1. gaseous GaHCl2⁺, doublet, cation of: dichlorohydridogallium: ωB97X-D3(BJ) zero-point energy 0.251 eV
2. gas-phase reaction ZnMe2 → ZnMe + Me: r2SCAN-D4//PBE0-D3(BJ) (remark: the same calculation in ωB97M-V missed its lab check) bond dissociation enthalpy at 298 K 288.7 kJ/mol
3. sinoite (Si2ON2), Cr replacing Si: DD-RSH-CAM (remark: less sure for a partly filled d or f shell; the carriers may be the host's own; a charge may not be stable; the host's gap may be too wide; this method missed its lab check) transition level above valence band (-2/-4) 7.67 eV, transition level below conduction band (-2/-4) 0.44 eV
4. Ti3Si [P42/n]: rev-vdW-DF2 formation energy -0.5 eV per atom